Simulation summary

We ran r2SCAN on YFe2Ni (space group R-3m) (remark: metallic, and in good metals electrons carry most of the heat) and found that its Pugh ratio (K/G) is 2.41, its longitudinal elastic wave velocity (v_l) is 4.97 km/s, its speed of sound (transverse waves) is 2.57 km/s, its mean sound speed is 2.87 km/s, its Debye temperature T_D is 344 K and its theoretical minimum κ_L is 0.91 W/(m K).
When BiIn3Te4 (space group No. 139) is calculated with r²SCAN+rVV10 (remark: metallic, and in good metals electrons carry most of the heat), the Pugh ratio (K/G) is 3.27, the longitudinal elastic wave velocity (v_l) is 3.04 km/s, the speed of sound (transverse waves) is 1.42 km/s, the mean sound speed is 1.60 km/s, the Debye temperature T_D is 151 K and the theoretical minimum κ_L is 0.33 W/(m K).
When BaCe2O4 (space group No. 62) is calculated with r²SCAN+U, the Pugh ratio (K/G) is 2.13, the longitudinal elastic wave velocity (v_l) is 4.91 km/s, the speed of sound (transverse waves) is 2.64 km/s, the mean sound speed is 2.95 km/s, the Debye temperature T_D is 338 K and the theoretical minimum κ_L is 0.84 W/(m K).
We ran r2SCAN on Mg3NiAg2In3 (space group No. 189) (remark: metallic, and in good metals electrons carry most of the heat) and found that its Pugh ratio (K/G) is 2.40, its longitudinal elastic wave velocity (v_l) is 4.08 km/s, its speed of sound (transverse waves) is 2.11 km/s, its mean sound speed is 2.36 km/s, its Debye temperature T_D is 264 K and its theoretical minimum κ_L is 0.65 W/(m K).
When V6CrRh (space group No. 65) is calculated with r2SCAN (remark: metallic, and in good metals electrons carry most of the heat), the Pugh ratio (K/G) is 2.71, the longitudinal elastic wave velocity (v_l) is 6.02 km/s, the speed of sound (transverse waves) is 3.00 km/s, the mean sound speed is 3.36 km/s, the Debye temperature T_D is 426 K and the theoretical minimum κ_L is 1.2 W/(m K).
When Cu2ScGaO4 (space group P-3m1) is calculated with r2SCAN, the Pugh ratio (K/G) is 2.94, the longitudinal elastic wave velocity (v_l) is 6.55 km/s, the speed of sound (transverse waves) is 3.17 km/s, the mean sound speed is 3.56 km/s, the Debye temperature T_D is 465 K and the theoretical minimum κ_L is 1.4 W/(m K).
When Ru-1212 (Sr2GdCu2RuO8) (space group No. 127) is calculated with r2SCAN (remark: metallic, and in good metals electrons carry most of the heat), the Pugh ratio (K/G) is 1.98, the longitudinal elastic wave velocity (v_l) is 6.07 km/s, the speed of sound (transverse waves) is 3.33 km/s, the mean sound speed is 3.72 km/s, the Debye temperature T_D is 482 K and the theoretical minimum κ_L is 1.3 W/(m K).
When Ca2CrPt7P3 (space group No. 119) is calculated with r2SCAN (remark: metallic, and in good metals electrons carry most of the heat), the Pugh ratio (K/G) is 2.85, the longitudinal elastic wave velocity (v_l) is 4.47 km/s, the speed of sound (transverse waves) is 2.19 km/s, the mean sound speed is 2.45 km/s, the Debye temperature T_D is 286 K and the theoretical minimum κ_L is 0.75 W/(m K).
We ran r2SCAN on RbVO2(SO4) (space group No. 19) and found that its Pugh ratio (K/G) is 2.53, its longitudinal elastic wave velocity (v_l) is 3.58 km/s, its speed of sound (transverse waves) is 1.82 km/s, its mean sound speed is 2.04 km/s, its Debye temperature T_D is 246 K and its theoretical minimum κ_L is 0.66 W/(m K).
When Ta2Ni3Rh3 (space group No. 47) is calculated with r2SCAN (remark: metallic, and in good metals electrons carry most of the heat), the Pugh ratio (K/G) is 2.07, the longitudinal elastic wave velocity (v_l) is 5.70 km/s, the speed of sound (transverse waves) is 3.09 km/s, the mean sound speed is 3.45 km/s, the Debye temperature T_D is 434 K and the theoretical minimum κ_L is 1.2 W/(m K).
We ran r2SCAN on Y12InAl7 (space group I4/mcm) (remark: metallic, and in good metals electrons carry most of the heat) and found that its Pugh ratio (K/G) is 1.45, its longitudinal elastic wave velocity (v_l) is 5.17 km/s, its speed of sound (transverse waves) is 3.10 km/s, its mean sound speed is 3.43 km/s, its Debye temperature T_D is 341 K and its theoretical minimum κ_L is 0.71 W/(m K).
We ran r2SCAN on Mn4FeGe3 (space group P-31m) (remark: metallic, and in good metals electrons carry most of the heat) and found that its Pugh ratio (K/G) is 1.81, its longitudinal elastic wave velocity (v_l) is 5.05 km/s, its speed of sound (transverse waves) is 2.85 km/s, its mean sound speed is 3.17 km/s, its Debye temperature T_D is 392 K and its theoretical minimum κ_L is 1.0 W/(m K).
We ran r2SCAN on AgAsS2O8 (space group No. 148) and found that its Pugh ratio (K/G) is 2.04, its longitudinal elastic wave velocity (v_l) is 4.19 km/s, its speed of sound (transverse waves) is 2.28 km/s, its mean sound speed is 2.54 km/s, its Debye temperature T_D is 329 K and its theoretical minimum κ_L is 0.92 W/(m K).
When AgAlSe2 (space group P3m1) is calculated with r2SCAN, the Pugh ratio (K/G) is 2.80, the longitudinal elastic wave velocity (v_l) is 4.26 km/s, the speed of sound (transverse waves) is 2.09 km/s, the mean sound speed is 2.35 km/s, the Debye temperature T_D is 252 K and the theoretical minimum κ_L is 0.61 W/(m K).
When enargite-type Cu3PSe4 is calculated with r2SCAN, the Pugh ratio (K/G) is 2.28, the longitudinal elastic wave velocity (v_l) is 4.56 km/s, the speed of sound (transverse waves) is 2.40 km/s, the mean sound speed is 2.68 km/s, the Debye temperature T_D is 292 K and the theoretical minimum κ_L is 0.70 W/(m K).
When HgZnS2 (space group No. 115) is calculated with r2SCAN, the Pugh ratio (K/G) is 3.03, the longitudinal elastic wave velocity (v_l) is 4.01 km/s, the speed of sound (transverse waves) is 1.92 km/s, the mean sound speed is 2.16 km/s, the Debye temperature T_D is 227 K and the theoretical minimum κ_L is 0.55 W/(m K).